Simulation summary

dehydrated amorphous SiO2 with 1.4 free OH groups per nm² and strained, exposed Si atoms, reaction BuSH → SBu* + H* (by S-H scission, opening one of the surface's Si-O bonds; BuSH = butanethiol), simulation cell cross-section 1.45 nm² by HSE06-D3(BJ)//r²SCAN+rVV10 (remark: not checked against measurements; one patch of a glass that a learned potential made; the slab has a lower form) => energy change of reaction from isolated reactants to adsorbed products -2.14 eV